## gaseous SnH3Me, name: trihydrido(methyl)tin
ωB97X-D3(BJ) results
Hirshfeld charge of the tin atom: 0.39 e
Hirshfeld net atomic charge of each hydrogen atom bonded only to the central tin atom: -0.09 e
Hirshfeld (stockholder) charge of the coordinated methyl group: -0.11 e

## gaseous SnCl4(OMe2)⁻, doublet, in loosely held pieces, anion of: tetrachloro(dimethyl ether)tin
ωB97X-D3(BJ) results
Hirshfeld charge of the tin atom: 0.36 e
least positive Hirshfeld partial charge among the chlorine atoms: -0.35 e
most positive Hirshfeld charge on a single Cl atom: -0.29 e
Hirshfeld spin density on Sn: 0.41
minimum Hirshfeld atomic spin population ρ_s(Cl): 0.06
maximum Hirshfeld spin population ρ_s(Cl): 0.21

## gaseous SnH2(SiH3)⁺, singlet, cation of: dihydrido(silyl)tin
ωB97X-D3(BJ) results
Hirshfeld charge of the tin atom: 0.75 e
Hirshfeld net atomic charge of each hydrogen atom bonded only to the central tin atom: -0.02 e
silyl Hirshfeld charge: 0.28 e

## gaseous Sn(hmds)⁻, triplet, anion of: (bis(trimethylsilyl)amido)tin
ωB97X-D3(BJ) results
Hirshfeld charge of the tin atom: -0.33 e
Hirshfeld charge on the bis(trimethylsilyl)amido ligand: -0.68 e
Hirshfeld spin density on Sn: 1.66
Hirshfeld spin population on the bis(trimethylsilyl)amido ligand: 0.34

## gaseous SnH2(OH)⁺, singlet, cation of: dihydrido(hydroxo)tin
ωB97X-D3(BJ) results
Hirshfeld charge of the tin atom: 1.02 e
Hirshfeld net atomic charge of each hydrogen atom bonded only to the central tin atom: 0.04 e
sum of Hirshfeld atomic charges over the OH ligand: -0.08 e

## gaseous Sn(iPr)(NMe2)⁻, doublet, anion of: (dimethylamido)(isopropyl)tin
ωB97X-D3(BJ) results
Hirshfeld charge of the tin atom: -0.19 e
Hirshfeld charge on the isopropyl group: -0.37 e
net Hirshfeld charge on the dimethylamide ligand: -0.43 e
Hirshfeld spin density on Sn: 0.81
Hirshfeld spin population on the isopropyl ligand: 0.09
Hirshfeld spin on the dimethylamide ligand: 0.10

## gaseous SnMe3(SiH3)⁻, doublet, anion of: trimethyl(silyl)tin
ωB97X-D3(BJ) results
remark: the ion is at best metastable
Hirshfeld charge of the tin atom: 0.21 e
min. Hirshfeld charge per Me ligand: -0.28 e
maximum Hirshfeld charge on a single methyl ligand: -0.25 e
silyl Hirshfeld charge: -0.44 e
Hirshfeld spin density on Sn: 0.37
minimum stockholder (Hirshfeld) spin population summed over the atoms of one methyl ligand: 0.01

## gaseous SnCl4(OMe2)⁺, doublet, in loosely held pieces, cation of: tetrachloro(dimethyl ether)tin
ωB97X-D3(BJ) results
Hirshfeld charge of the tin atom: 0.58 e
least positive Hirshfeld partial charge among the chlorine atoms: -0.14 e
most positive Hirshfeld charge on a single Cl atom: -0.06 e
Hirshfeld spin density on Sn: 0.00
minimum Hirshfeld atomic spin population ρ_s(Cl): 0.00
maximum Hirshfeld spin population ρ_s(Cl): 0.01